Simulation summary

zinc-blende boron nitride, Ti incorporated on the B sublattice, charge -1, spin 1, about Td symmetry, nucleus: N with 4 B at 1.56 to 1.59 Å, 3.0 Å from the atom with the most spin, mean of 12 alike; HSE06; ¹⁴N A-tensor eigenvalue of smallest magnitude -0.02 MHz; principal component of A(¹⁴N) with the second-largest magnitude -0.06 MHz; A(¹⁴N) principal value (largest in magnitude) 0.55 MHz; core-polarization contribution to the ¹⁴N isotropic hyperfine coupling constant 0.00 MHz
wurtzite AlN (P63mc), C on N's site next to Ti on Al's site, charge +1, spin 1/2, about C3v symmetry, nucleus: N with 4 Al at 1.89 to 1.90 Å, 3.0 Å from the atom with the most spin, mean of 3 alike; HSE06; ¹⁴N A-tensor eigenvalue of smallest magnitude 1.26 MHz; principal component of A(¹⁴N) with the second-largest magnitude 1.31 MHz; A(¹⁴N) principal value (largest in magnitude) 9.89 MHz; core-polarization contribution to the ¹⁴N isotropic hyperfine coupling constant -2.73 MHz
GaN (gallium nitride), Ca-S pair (Ca_Ga–S_N), charge +1, spin 1/2, about Cs symmetry, nucleus: N with 3 Ga at 1.95 to 2.02 Å and 1 Ca at 2.22 Å, with the most spin; HSE06; ¹⁴N A-tensor eigenvalue of smallest magnitude -6.60 MHz; principal component of A(¹⁴N) with the second-largest magnitude -6.81 MHz; A(¹⁴N) principal value (largest in magnitude) 102 MHz; core-polarization contribution to the ¹⁴N isotropic hyperfine coupling constant -36.8 MHz
bixbyite indium oxide, N interstitial, charge +2, spin 1/2, about C1 symmetry, nucleus: N with 2 O at 1.34 Å and 1 In at 2.29 Å, part of the defect and with the most spin; HSE06; ¹⁴N A-tensor eigenvalue of smallest magnitude 0.93 MHz; principal component of A(¹⁴N) with the second-largest magnitude 2.60 MHz; A(¹⁴N) principal value (largest in magnitude) 120 MHz; core-polarization contribution to the ¹⁴N isotropic hyperfine coupling constant -39.0 MHz
sinoite (disilicon dinitride oxide), C-N pair (C_N–N_O), charge -1, spin 1/2, about C1 symmetry, nucleus: N with 3 Si at 1.72 to 1.73 Å, 2.87 Å from the atom with the most spin; HSE06; ¹⁴N A-tensor eigenvalue of smallest magnitude 4.62 MHz; principal component of A(¹⁴N) with the second-largest magnitude 4.66 MHz; A(¹⁴N) principal value (largest in magnitude) 8.02 MHz; core-polarization contribution to the ¹⁴N isotropic hyperfine coupling constant -0.90 MHz